First-principles data

| Crystal | Space group | Theory | Result |
|---|---|---|---|
| CsVN2 | Fd-3m | PET-OMAD-S (machine-learned potential) | formation enthalpy -0.93 eV per atom |
| Cu3BiS4 | P-43m, cubic | PET-OMAD-S (machine-learned potential) | wavenumber of the lowest-lying optical phonon at the Brillouin zone centre (negative if imaginary) 52.97 cm⁻¹ |